| Compound | Symmetry | Case | Method | Remark | Hf impurity formation energy in the Sc-rich limit, referenced to bulk Hf [eV] | Hf impurity formation energy in the Al-rich limit, referenced to bulk Hf [eV] |
|---|---|---|---|---|---|---|
| ScAl | Pm-3m | Hf on Sc's site, rich limits set by the pure elements or spontaneous vacancies, ignoring other compounds | optB86b-vdW on r²SCAN geometries | not checked against measurements | 0.53 | -0.42 |